[r2SCAN+rVV10 + harmonic transition-state theory on rescaled r2SCAN geometries and vibrations] tantalum diboride (TaB2) (#191), interstitial C (C_i) diffusion, in the fastest direction, within the (001) plane (remark: not checked against measurements; the real crystal is probably full of vacancies, unlike this ideal one; most of the impurity would be trapped at vacancies, so a measured diffusivity would be lower): log10 of the diffusivity in m²/s (100 °C) = -15.0, log10 of the diffusivity in m²/s (400 °C) = -11.4, log10 of the diffusivity in m²/s (800 °C) = -9.7, activation energy of diffusion (Arrhenius slope at 400 °C) = 0.60 eV, log10 of the diffusion prefactor D0 in m²/s (400 °C) = -6.9
[optB86b-vdW on r2SCAN geometries] nickel disilicide (NiSi2) (#225), La diffusing by the vacancy mechanism, on Si's site, paired with a vacancy of Si (remark: not checked against measurements; an upper bound; activation energies built on it missed their lab check): migration barrier (in all three dimensions) = 1.81 eV
[r2SCAN-D4/SMD//B3LYP-D4 with 12 explicit outer waters] reaction [Ge(OH)4] + C6H5NO2 ⇌ [Ge(C6H4NO2)(OH)3(H2O)] in aqueous solution, ligand, in any protonation state: picolinate (remark: not checked against measurements, and ωB97M-V/SMD's mean absolute error on binding constants is 2.5 log units): log10 of the equilibrium constant at 25 °C = 3.6
[r2SCAN with semicore states] a-In–Ga–Zn–O with cation ratio In:Ga:Zn = 2:3:1, Ga atom (bonded to 4 O at 1.84 to 1.88 Å), defect-free, quenched sample 8 (remark: such values missed their lab check; a learned potential made the glass): quadrupole coupling C_Q of ⁷¹Ga = 12.5 MHz
[r2SCAN+rVV10] organosilicate glass (SiCOH) with CH3/Si = 1 (Si22C22O33H66 model), reaction Si-O + CH3OH → Si-OCH3 + H-O of one molecule with one Si-O bond, at one 1.64 Å bond picked for a low transition state, with the attacked Si bonded to 3 O and 1 C, and the leaving O to 2 Si at an angle of 127° to the bond, with the molecule beside it, before it reacts (remark: the glass is a bond-switching model): distance from the attacked Si to the leaving O = 1.66 Å, distance from the attacked Si to the molecule's O = 3.68 Å, distance from the molecule's O to the transferred H = 0.97 Å, distance from the leaving O to the transferred H = 1.94 Å
[r²SCAN] 4H-carborundum, Ge_Si-S_C, on the hexagonal site of C and the hexagonal site of Si, net spin 0 μB at charge +2 and 1 μB at charge +1 (remark: the pair isn't bound at some charges; such energies were too low in their lab check): vertical photoionization energy (electron release from charge +1) = 1.12 eV, vertical emission energy if radiative (hole capture at charge +1) = 1.49 eV
[r²SCAN] germanium (Ge) (#227), O_i at the Lomer dislocation, Burgers vector 1/2⟨110⟩, line along ⟨110⟩, glide plane (001), core structure: 5/7 ring, one defect per 16.1 Å of line (remark: the crystal between the cell's cores is strongly sheared): distance from O to its nearest atom (at the core, charge 0) = 1.79 Å, Löwdin charge of O (at the core, charge 0) = -0.73 e, distance of its best site from the core's centre (charge 0) = 2.0 Å, excess Voronoi volume of its best site in the clean core (charge 0) = 11.1 %
[r²SCAN] rhombohedral LaAlO3 (R-3c), Si on Al's site next to interstitial H, charge 0, C1 symmetry, local vibrational mode: the highest of 3 (remark: may depend on the cell's size and k-points): harmonic wavenumber = 1569 cm-1, harmonic wavenumber (D in place of the defect's H) = 1118 cm-1
[LAK ΔSCF on r2SCAN geometries] amorphous In-Ga mixed oxide with a molar In-to-Ga ratio of 1:5, Ga atom (with a share of the trapped electrons; neighbours O at 1.82, 1.88 and 1.94 Å; nearest metal Ga at 2.48 Å; 1.45 Å from the defect) at an O vacancy (charge 0; the missing O was bonded to 3 Ga; nearest metals Ga at 1.5 Å, Ga at 1.5 Å, Ga at 3.4 Å, Ga at 3.7 Å and Ga at 3.7 Å) (remark: not checked against measurements; a learned potential made the glass; includes a lasting rearrangement of the glass): core-level Ga 2p binding-energy shift (relative to its element's mean in the defect-free film) = -0.97 eV
[r2SCAN on r2SCAN+rVV10 geometries] unpassivated silicon (100) in the p(2×2) tilted-dimer structure, Ta atom (bonded to 4 N, and to Si of the surface) of intact adsorbed Ta(NtBu)(NEt2)3, coverage 0.42 per nm² (remark: at best metastable, as a reacted form is lower; less sure, as electrons probably drifted into a level that the hole pulls down): Bader charge of Ta (with the core hole, counting its charge) = 1.89 e, adsorbate's gain of Bader electrons with the core hole (which overstates the charge transfer) = 0.56
[r2SCAN+rVV10 with HSE06 band edges] ordered Ga0.5Al0.5Sb (#115), P_Sb, an ordered alloy, with the pure elements as reservoirs (remark: not checked against measurements): formation energy with Fermi level in mid gap = -0.40 eV, most stable charge with Fermi level in mid gap = 0.00 e
[HISS] V_O carrying 2 extra H atoms near the amorphous SiO2/orthorhombic Hf0.5Zr0.5O2(100) interface, 0.6 Å into the amorphous SiO2 from interface 1 (remark: one site in one model; includes a wider rearrangement of the stack; the passivant doesn't stay bonded at the defect; not checked against measurements): passivation reaction energy (negative if exothermic) exchanging atoms with H2 molecules (Fermi level at mid-gap of orthorhombic Hf0.5Zr0.5O2) = -0.78 eV